First-principles data

[PET-MAD-S 1.6 (machine-learned potential)] HfZrN2 (space group P-6m2), neutral Zr vacancy, 36-atom cell, from the pure elements: ΔEf = 3.95 eV
[rev-vdW-DF2] niobium tungsten molybdenum silicide NbWMoSi₆ (space group Fmm2, no. 42), neutral Si vacancy (VSi) (next to 1 Mo, 1 Nb, 5 Si and 3 W), 27-atom simulation cell, with respect to the elemental phases (remark: doubtful: it includes the strain energy of another functional's geometry): ΔEf = 2.85 eV
[rVV10] TaSn4S10 (space group P-3m1), neutral Sn vacancy (site 2 of 2), 45-atom cell, from the pure elements: ΔEf = 5.59 eV
[PBEsol] TiP-type ZrAs, neutral Zr vacancy (VZr), arsenic-rich, 32 atoms/cell: ΔEf = 0.81 eV
[r2SCAN] niobium vanadium carbide NbVC (space group P3m1, no. 156), neutral vanadium vacancy (Vac_{V}), 27-atom simulation cell, with respect to the elemental phases: ΔEf = 4.56 eV
[PBEsol] lithium manganese arsenide LiMnAs (space group P4/nmm, no. 129), neutral Mn vacancy (VMn), 24-atom simulation cell, with respect to the elemental phases: ΔEf = 1.22 eV
[LDA] chalcopyrite CuAlSe₂, neutral Se vacancy (VSe), 32-atom simulation cell, with respect to the elemental phases (remark: doubtful: it includes the strain energy of another functional's geometry): ΔEf = 3.54 eV
[PET-OMat-S (machine-learned potential)] YNbC2 (space group R-3m), neutral C vacancy, 28-atom cell, from the pure elements: ΔEf = -0.13 eV
[LDA] ordered Ge₀.₂₅Si₀.₇₅ (space group C2, no. 5), neutral Si-on-Ge antisite (SiGe), silicon-rich, 24 atoms/cell (remark: doubtful: it includes the strain energy of another functional's geometry): ΔEf = 0.51 eV
[PET-OMAD-S (machine-learned potential)] AlGa3Sb4 (space group P-43m), neutral Cu interstitial, 32-atom cell, from the pure elements: ΔEf = 1.02 eV
[PBEsol] ordered AlP₀.₅As₀.₅ (space group P4̄m2, no. 115), neutral As vacancy (VAs), 32-atom simulation cell, with respect to the elemental phases: ΔEf = 3.65 eV
[PBEsol] Ge₂N₂O (space group Cm, no. 8), neutral O vacancy (VO), 30-atom simulation cell, with respect to the elemental phases (remark: doubtful: it includes the strain energy of another functional's geometry): ΔEf = 3.23 eV
[optB88-vdW] α-BiFeO₃, neutral Bi-on-Fe antisite (BiFe), 30-atom simulation cell, with respect to the elemental phases (remark: doubtful: it includes the strain energy of another functional's geometry): ΔEf = 3.10 eV
[PBE] Al₃PAs₂ (space group I4̄m2, no. 119), neutral Al vacancy (VAl) (next to 4 As), 30-atom simulation cell, with respect to the elemental phases (remark: doubtful: it includes the strain energy of another functional's geometry): ΔEf = 4.06 eV
[PET-OMat-S+D3(BJ) (machine-learned potential)] TiSnSSe₃ (space group P3m1, no. 156), neutral H interstitial defect (Hᵢ), 24-atom simulation cell, with respect to the elemental phases: ΔEf = 0.10 eV
[SevenNet-l3i5 (machine-learned potential)] rock-salt VC (space group Fm-3m), neutral V vacancy, 32-atom cell, V-rich: ΔEf = 4.75 eV
[SevenNet-l3i5 (machine-learned potential)] alpha-GeTe (space group R3m, no. 160), neutral Te vacancy (VTe), tellurium-rich, 32 atoms/cell: ΔEf = 2.04 eV
[PBE] Be-Ti compound Be₁₂Ti (space group C2/m, no. 12), neutral Be vacancy (VBe) (10-fold site), titanium-rich, 26 atoms/cell (remark: doubtful: it includes the strain energy of another functional's geometry): ΔEf = 1.57 eV
[PET-OMat-S (machine-learned potential)] ordered W₀.₂₅Mo₀.₇₅S₁.₅Se₀.₅ (space group P3m1, no. 156), neutral S-on-Se antisite (SSe) (next to 3 Mo), 36-atom simulation cell, with respect to the elemental phases (remark: doubtful: it includes the strain energy of another functional's geometry): ΔEf = -0.46 eV
[MACE-MPA-0+D3(BJ) (machine-learned potential)] ordered SnS₁.₂₅Se₀.₇₅ (space group P3m1, no. 156), neutral Sn-on-Se antisite (SnSe) (site 3 of 3), 36-atom simulation cell, with respect to the elemental phases: ΔEf = 0.79 eV
[rev-vdW-DF2] ordered W₀.₂₅Mo₀.₇₅Te₂ (space group Pmm2, no. 25), neutral Mo vacancy (VMo) (site 2 of 3), 24-atom simulation cell, with respect to the elemental phases (remark: doubtful): ΔEf = 3.04 eV
[PBE] Bi₂O₂Se (space group I4/mmm, no. 139), neutral Se vacancy (VSe), 25-atom simulation cell, with respect to the elemental phases: ΔEf = 2.52 eV
[r2SCAN+D3(BJ)-ATM] potassium lithium niobium oxide KLi₄NbO₅ (space group P1̄, no. 2), neutral O vacancy (VO) (site 4 of 5), 44-atom simulation cell, with respect to the elemental phases (remark: doubtful: it includes the strain energy of another functional's geometry): ΔEf = 6.55 eV
[PBE] ordered YSc₁.₅In₀.₅N₃ (space group Cm, no. 8), neutral N self-interstitial (Nᵢ), 24-atom simulation cell, with respect to the elemental phases: ΔEf = 2.71 eV